{"formula": "bare (0001) face of ruthenium", "case": "reaction SiH2(NEt2)2 → SiH(NEt2)2* + H* (SiH2(NEt2)2 = bis(diethylamino)silane) at a full inhibitor layer of butanethiol (bound by BuSH → C4H9S* + ½ H2; 5.7 per nm²), 1.57 nm² slab cell, gas phase at 10 Pa", "xc": "transition-state theory on rev-vdW-DF2//r2SCAN+rVV10", "remark": "not checked against measurements; a surface atom is drawn up, over an unknown barrier; from a constrained structure, not a true saddle; the final products' energy is unknown; the inhibitors move aside, over an unknown barrier; with estimated vibrations", "base-10 logarithm of the per-site net rate in s⁻¹ at 150 °C, assuming no competing reactions": -71.2, "base-10 logarithm of the per-site net rate in s⁻¹ at 250 °C, assuming no competing reactions": -58.2, "base-10 logarithm of the per-site net rate in s⁻¹ at 350 °C, assuming no competing reactions": -49.4}
{"formula": "clean TiN (100) facet", "case": "reaction Mo(CO)6 → Mo(CO)5* + CO* at a full inhibitor layer of butanethiol (bound by BuSH → C4H9S* + ½ H2; 5.6 per nm²), less one molecule per cell,, 1.78 nm² slab cell, gas phase at 10 Pa", "xc": "transition-state theory on rev-vdW-DF2//r2SCAN+rVV10", "remark": "not checked against measurements; a structure isn't fully relaxed; from a constrained structure, not a true saddle; other bonds change too; the product can fall back, so it assumes a further step that takes 1 s; the reference layer relaxed to a lower form; with estimated vibrations", "base-10 logarithm of the per-site net rate in s⁻¹ at 150 °C, assuming no competing reactions": -32.7, "base-10 logarithm of the per-site net rate in s⁻¹ at 250 °C, assuming no competing reactions": -29.2, "base-10 logarithm of the per-site net rate in s⁻¹ at 350 °C, assuming no competing reactions": -27.1}
{"formula": "bare (111) face of copper", "case": "reaction [C4H7O2]* + HfCl4 → Cl* + [C4H7O2]HfCl3* at a full inhibitor layer of butanoic acid (bound by nPrCOOH → C4H7O2* + ½ H2; 6.1 per nm²), less one molecule per cell,, 1.48 nm² slab cell, gas phase at 10 Pa", "xc": "transition-state theory on rev-vdW-DF2//r2SCAN+rVV10", "remark": "not checked against measurements; from a constrained structure, not a true saddle; the top may be a constrained point on the way into the layer; with estimated vibrations", "base-10 logarithm of the per-site net rate in s⁻¹ at 150 °C, assuming no competing reactions": -11.8, "base-10 logarithm of the per-site net rate in s⁻¹ at 250 °C, assuming no competing reactions": -9.7, "base-10 logarithm of the per-site net rate in s⁻¹ at 350 °C, assuming no competing reactions": -8.2}
{"formula": "bare W(110)", "case": "reaction MoO2(acac)2 → C10H13MoO6* + H* (by C-H scission; MoO2(acac)2 = bis(acetylacetonato)dioxomolybdenum) at a full inhibitor layer of aniline (bound by aniline → C6H6N* + ½ H2; 2.7 per nm²), 1.48 nm² cell, gas at 10 Pa", "xc": "transition-state theory on rev-vdW-DF2//r2SCAN+rVV10", "remark": "not checked against measurements; a product has no bond to the surface, and might desorb; assumes that the H is carried off; with estimated vibrations", "base-10 logarithm of the per-site net rate in s⁻¹ at 150 °C, assuming no competing reactions": -10.5, "base-10 logarithm of the per-site net rate in s⁻¹ at 250 °C, assuming no competing reactions": -6.0, "base-10 logarithm of the per-site net rate in s⁻¹ at 350 °C, assuming no competing reactions": -3.0}
{"formula": "amorphous SiO2 with 4.1 OH per nm²", "case": "reaction [C8H17O3P]H* + MoCl5 → [C8H17O3P]MoCl4* + HCl at a full inhibitor layer of octylphosphonic acid (bound by OctPO3H2 + OH* → PC8H18O3* + H2O; 4.1 per nm²), 1.45 nm² cell, gas at 10 Pa", "xc": "transition-state theory on optB88-vdW//r2SCAN+rVV10", "remark": "not checked against measurements; a higher saddle may lie on the way; no saddle was found; one patch of a glass that a learned potential made; the products lie above the transition state; the slab has a lower form; with estimated vibrations", "base-10 logarithm of the per-site net rate in s⁻¹ at 250 °C, assuming no competing reactions": -8.0, "base-10 logarithm of the per-site net rate in s⁻¹ at 400 °C, assuming no competing reactions": -6.2, "base-10 logarithm of the per-site net rate in s⁻¹ at 550 °C, assuming no competing reactions": -5.1}
{"formula": "amorphous HfO2 with 6.7 OH/nm²", "case": "reaction HfCl4 → HfCl3* + Cl* at a full inhibitor layer of 1,2,4-triazole (bound by triazole + OH* → C2H2N3* + H2O; 4.2 per nm²), 1.19 nm² slab cell, gas phase at 10 Pa", "xc": "transition-state theory on ωB97M-V//r2SCAN+rVV10", "remark": "not checked against measurements; one patch of a glass that a learned potential made; the product can fall back, so it assumes a further step that takes 1 s; with estimated vibrations", "base-10 logarithm of the per-site net rate in s⁻¹ at 150 °C, assuming no competing reactions": -12.2, "base-10 logarithm of the per-site net rate in s⁻¹ at 250 °C, assuming no competing reactions": -8.8, "base-10 logarithm of the per-site net rate in s⁻¹ at 350 °C, assuming no competing reactions": -9.1}
{"formula": "bare (110) face of molybdenum", "case": "reaction AlCl3 → AlCl* + Cl* + Cl* at a full inhibitor layer of aniline (bound by aniline → C6H6N* + ½ H2; 2.6 per nm²), less one molecule per cell,, 1.54 nm² slab cell, gas phase at 10 Pa", "xc": "transition-state theory on rev-vdW-DF2//r2SCAN+rVV10", "remark": "not checked against measurements; the product can fall back, so it assumes a further step that takes 1 s; with estimated vibrations", "base-10 logarithm of the per-site net rate in s⁻¹ at 150 °C, assuming no competing reactions": -1.8, "base-10 logarithm of the per-site net rate in s⁻¹ at 250 °C, assuming no competing reactions": -1.5, "base-10 logarithm of the per-site net rate in s⁻¹ at 350 °C, assuming no competing reactions": -1.2}
{"formula": "amorphous Al2O3 with 7.2 OH/nm²", "case": "reaction O-[C4H11Si]* + MoO2Cl2 → O-MoOCl2(O[C4H11Si])* at a full inhibitor layer of butylsilane (bound by SiH3(nBu) + H* → SiC4H11* + H2; 2.7 per nm²), 1.11 nm² slab cell, gas phase at 10 Pa", "xc": "transition-state theory on optB88-vdW//r2SCAN+rVV10", "remark": "not checked against measurements; from a constrained structure, not a true saddle; one patch of a glass that a learned potential made; the product can fall back, so it assumes a further step that takes 1 s; the slab has a lower form; with estimated vibrations", "base-10 logarithm of the per-site net rate in s⁻¹ at 250 °C, assuming no competing reactions": -3.0, "base-10 logarithm of the per-site net rate in s⁻¹ at 400 °C, assuming no competing reactions": -5.5, "base-10 logarithm of the per-site net rate in s⁻¹ at 550 °C, assuming no competing reactions": -7.1}